Computed values

N_i point defect near the interface of a-Al2O3 on a-InGa3Zn2O8, 0.7 Å into the amorphous InGa3Zn2O8 from interface 2, bonded to 1 In + 2 O at charge +3, bonded to 1 Ga + 1 O + 2 Zn at charge -1 | HSE06 (remark: one site in one model; includes a wider rearrangement of the stack; not converged with the cell's size; this method missed its lab check; includes rebonding) | vertical charge transition level above the VBM of amorphous InGa3Zn2O8 (charge +3 → +2) 3.25 eV | ionic relaxation energy in charge state +2 after a vertical transition from charge state +3 1.52 eV | mass-weighted atomic displacement on charge capture or emission, ΔQ (+3/+2) 15.4 amu^½ Å